DFT results

isolated Ru adatom on 1 ML pseudomorphic Ag/Ru(0001) | transition-state theory on RPBE with r2SCAN+rVV10's prefactor (remark: not checked against measurements; the search for paths was incomplete; a saddle lies slightly off the traced path; the added element's arrangement is assumed; the prefactor is assumed, and may be tenfold off) | rate per path of exchange with a surface atom (25 °C): 550000 s⁻¹ | rate per path of exchange with a surface atom (100 °C): 1.1e+07 s⁻¹ | rate per path of exchange with a surface atom (250 °C): 3.3e+08 s⁻¹ | rate per path of exchange with a surface atom (400 °C): 2.1e+09 s⁻¹
single Co adatom on the Cu(100) surface alloy with 25 at.% Mn in the outermost layer | transition-state theory on PBEsol (remark: not checked against measurements; a lower route may have been missed; the added element's arrangement is assumed; the prefactor is assumed, and may be tenfold off) | rate per path of exchange with a surface atom (25 °C): 0.0095 s⁻¹ | rate per path of exchange with a surface atom (100 °C): 8.4 s⁻¹ | rate per path of exchange with a surface atom (250 °C): 19000 s⁻¹ | rate per path of exchange with a surface atom (400 °C): 1.4e+06 s⁻¹